First-principles data

With r2SCAN+rVV10, we obtain for NbTeBr₃ in P2/c, no. 13 a shear modulus μ of 7.6 GPa, a Young's modulus (Y) of 20.0 GPa, a Poisson coefficient of 0.32, a density ρ of 5.13 g/cm3, a K of 16.7 GPa and an A^U of 9.0.
With DFT (r2SCAN), we obtain for AuAg₂Ba₂ in Amm2, no. 38 a heat of formation of -0.43 eV atom⁻¹.
With r2SCAN shifted to the HSE06 gap, we obtain for Na4CmO4 in C2/m a refractive index n (λ → ∞) of 1.87, an electronic dielectric constant of 3.49, an index of refraction at 589 nm of 1.86, a birefringence Δn at long wavelengths of 0.243, a birefringence Δn at 589 nm of 0.486 and a direct absorption onset at α = 1 μm⁻¹ of 1.87 eV.
Calculations on Hf7S12 in P-1 with DFT (r2SCAN) yield an elastic stiffness constant C24 of 2.0 GPa, an elastic stiffness constant C25 of -0.3 GPa, an elastic stiffness constant C26 of -0.4 GPa, an elastic stiffness constant C34 of 0.3 GPa, an elastic stiffness constant C35 of 0.3 GPa and an elastic stiffness constant C36 of -0.3 GPa.
Calculations on Hg₂NaF₅ in Cmcm, no. 63 with DFT (r2SCAN) yield an avg. Bader charge (Na) of 0.91 e, an avg. Bader charge (Hg) of 1.33 e and an avg. Bader charge (F) of -0.71 e.
Calculations on SrYIn6 in P4/mmm with DFT (r2SCAN) yield an interband ε2 at 3 eV of 7.6 and an interband ε2 at 5 eV of 5.2.
Calculations on Sc₈P₃Te₄Se in R-3m, no. 166 with DFT (r2SCAN) yield a ⟨V_Bader⟩(Sc) of 11.6 Å3, a ⟨V_Bader⟩(P) of 29.0 Å3, a ⟨V_Bader⟩(Te) of 36.3 Å3 and a ⟨V_Bader⟩(Se) of 29.5 Å3.
Calculations on Zn₂EuSrO₂S₂ in P3m1, no. 156 with DFT (r2SCAN) yield a heat of formation of -2.05 eV atom⁻¹.
With hybrid DFT (HSE06), we obtain for MgCeNaCl₆ in P-31c, no. 163 a computed Eg^dir of 4.86 eV.
Calculations on C24H28Ni2 in P-1 with r2SCAN+rVV10 yield an electron effective mass mn* (density of states) of 3.8 mₑ, a conduction band effective density of states Nc at 300 K of 1.8e+20 cm⁻³, an energy separation to the next conduction band of the same spin of 0.45 eV, an effective mass (holes) of 6.0 mₑ, a m*_DOS,h of 4.6 mₑ and a valence band effective density of states Nv at 300 K of 2.5e+20 cm⁻³.
Calculations on Sn₂AgBa in Cmcm, no. 63 with DFT (r2SCAN) yield a ⟨V_Bader⟩(Ba) of 29.0 Å3, a ⟨V_Bader⟩(Ag) of 24.8 Å3 and a ⟨V_Bader⟩(Sn) of 32.8 Å3.
With r2SCAN+U+rVV10, we obtain for MnSO₃·3H₂O in P2₁2₁2₁, no. 19 a principal component of the electric field gradient at the manganese site of -1.10 ×10²¹ V/m², a (Vxx − Vyy)/Vzz at the Mn site of 0.14, a Mn quadrupolar coupling constant CQ (absolute value) of 8.76 MHz, a frequency of the uppermost Mn NQR line of 2.62 MHz, a principal component of the electric field gradient at the sulfur site of -21.0 ×10²¹ V/m² and a (Vxx − Vyy)/Vzz at the S site of 0.05.